Computed values

* face-centered cubic Ir, boron interstitial (B(i)), in the lowest form on its migration path: DFT-r2SCAN (remark: the same calculation in PBEsol missed its lab check) relaxation volume 8.7 Å³